CaIr2SiGe(100) surface [P4/nmm], 8.3 Å thick film | PBEsol | surface energy 1.5 J/m2
Tl5F3Br2 [C2/m] | HSE03+SOC | computed band gap 2.5 eV
CaNiCuSi2 [I-4m2], neutral vacancy on the Cu sublattice (V_{Cu}), vs. pure elements, 25 atoms/cell | PBEsol | formation energy 1.1 eV
RbCl2F(110) surface [P4/mmm], 11.2 Å thick film | PBEsol | surface energy 0.1 J/m2
Ir3Si [I4/mcm] | PBEsol | density of states within about 0.4 eV of the Fermi level 0.580 states/eV per atom
Ta8Pd(100) surface [I4/mmm], 9.6 Å thick film | HISS | work function 3.7 eV
UCu4Al8 [I4/mmm], neutral U antisite on the Al site (U_{Al}) (12-fold site), 26-atom supercell | r2SCAN | density of states within about 0.4 eV of the Fermi level 0.540 states/eV per atom | spin polarisation near the Fermi level 16.96 % | net spin moment of the cell 4.969 μB | largest spin moment on one atom 1.622 μB
Ta2VRu5(100) surface [Pbam], 10.7 Å thick film | r2SCAN | computed band gap 0.0 eV
MgCdZn4Te6 [P1], neutral H in an interstitial position (H_{i}), 36-atom supercell | LDA (remark: doubtful: the moment doesn't fit the electron count, so bands are partly filled on this k-mesh) | computed widest gap near the Fermi level 0.979 eV | computed gap between filled and empty levels 0.000 eV
Sc2SbTe(11-20) surface [R-3m], 6.2 Å thick film | LDA (remark: doubtful: it includes the strain energy of another functional's geometry) | surface energy 1.1 J/m2
MnFe2PtNi2(110) surface [P4mm], 3.7 Å thick film | HSE06 (remark: not the ground state; doubtful: the cells may be in different spin or electronic states, so their differences needn't come from the stated change) | density of states within about 0.2 eV of the Fermi level 0.209 states/eV per atom | spin polarisation near the Fermi level 3.09 % | largest spin moment on one atom 4.291 μB
BaZrAs2O8 [P-3], Ge substituting for As, 1 in 6 | r2SCAN | computed widest gap near the Fermi level 4.737 eV | computed gap between filled and empty levels 0.000 eV